First-principles data

Compound  System  Theory  Result
polar o-ZrO₂ with 6.25% of the cations replaced by Sc and 1.56% of the O sites left vacant as compensation  (001) film at 0% biaxial strain, one quasi-random Zr30Sc2O63 cell, lowest unconstrained path found for polarization reversal in 32 formula units  HSE06 on r²SCAN+rVV10 geometries  computed energy band gap (at the transition state) 5.14 eV
CCHCHCHCHC adsorbed on Rh(111)  -  rev-vdW-DF2  shortest interfacial C–Rh bond, adsorbate C to surface Rh 1.97 Å; length of the longest C-C bond within the adsorbed species 1.47 Å